r²SCAN on r²SCAN+rVV10 geometries run on hydroxylated m-HfO₂(1̄11) with terminal and bridging OH coverages of 2.3 and 2.3 nm⁻², intact adsorbed BuOH, adsorbate coverage of 0.76 per nm² finished: ΔVL on adsorption with respect to the adsorbate-free substrate = -0.62 eV
r²SCAN molecular dynamics run on Cl-passivated 2×1 Si(100) surface with each dimer atom capped by a single Cl, one impact of a neutral 35 eV Ar atom, incident along the normal, aimed at a point 0.1 Å from the highest atom, which is Cl, on a line that passes 0.10 Å from Cl 1.9 Å above the top and 0.67 Å from Si at the top, slab at 0 K (remark: one trajectory, not a mean) finished: maximum depth d_max of Ar below the topmost host atom (negative above it) = -2.96 Å, shortest distance reached between the projectile and any chlorine atom = 1.47 Å, shortest distance reached between the projectile and any silicon atom = 3.18 Å, highest recoil energy among the slab's silicon atoms = 15.43 eV, highest recoil energy among the slab's chlorine atoms = 18.67 eV
r²SCAN ΔSCF on r²SCAN+rVV10 geometries run on dried amorphous SiO2, with strained, exposed Si and 1.4 free OH per nm², surface O atom (bonded to Si, and to Ta of the adsorbate; 1.1 Å below the adsorbate-free surface's top heavy atom) beside reacted TaCl5 (inserted into a surface Si-O bond), coverage 0.69 per nm² (remark: its lab check passed, but had no case like this; one small patch, and a learned potential made the glass; the surface is metastable, as it has a lower form; other products may be lower) finished: O 1s core-electron binding energy (CEBE) from the adsorbate-free substrate's vacuum level on a scale anchored to one measured line = 537.22 eV, O 1s BE shift from the substrate signal = -0.95 eV, initial-state term of ΔEB(O 1s) relative to the substrate line = 0.06 eV, final-state (screening) contribution to the O 1s binding energy shift from the substrate line = -1.01 eV
r²SCAN run on interstitial O in a-InGaZnO₄ at a reduced density of 4.75 g/cm³, charge -2, as an oxide ion, with O bonded to Ga at 2.06 Å, In at 2.10 Å, In at 2.28 Å, In at 2.32 Å (remark: a learned potential made the glass) finished: highest harmonic vibrational frequency of the defect atoms (host fixed) = 534 cm^-1, AIM charge q(O) of that atom = -1.28 e
rev-vdW-DF2 run on the reaction cyclo[C(CHC)CHCCHCHCH]* → cyclo[C(CHC)CCCHCHCH]* + H* on Ru(0001) finished: d(C–H) at the transition state for the bond being cleaved = 1.44 Å, imaginary frequency of the transition state (magnitude, rigid slab) = 645 cm^-1, net QTAIM charge on the adsorbate in the transition state = -0.99 e, E_ZPE(TS) − E_ZPE(IS) = -0.09 eV
optB88-vdW//rev-vdW-DF2 run on MoH2Cp2 adsorbed on Mo(110) precovered with 1.1 (Cp) per nm², lateral cell area: 1.75 nm² (remark: the same calculation in rev-vdW-DF2 missed its lab check on clean surfaces; it may split as it lands) finished: ΔE_ads (negative for stable adsorption) = -4.13 eV
r²SCAN+rVV10 run on β-Si₃N₄(0001) functionalized with NH₂ at 6.0/nm² and NH at 6.0/nm², band of the symmetric N-H stretch of hydrogen-bonded NH2 bonded to Si (one mode per cell) at the reacting site after the step Mo(CO)6 → Mo(CO)5* + CO, A_cell = 1.5 nm² (remark: the product may have lower forms) finished: d_avg of the bonds involved in the stretching mode = 1.011 Å, interatomic force constant along the bond axis, from the Cartesian Hessian = 41.7 eV/Å², hydrogen-bond length from H to N or O = 2.19 Å
r²SCAN+rVV10 run on W(110) (clean surface), tetrakis(tert-butoxo)hafnium adsorbed on a full inhibitor layer of acetylacetone (enol) (bound by Hacac → C5H7O2* + ½ H2; 2.7 per nm²), less one molecule per cell,, slab cell with a surface area of 1.48 nm² (remark: not checked against measurements) finished: non-dissociative adsorption energy (negative if bound) = -1.08 eV